DFT results

LDA (VWN) predicts that Br substituting for Te in TiTe (space group Pnma) (1 in 16) has a DOS near E_F (about ±0.4 eV) of 0.787 states/eV per atom.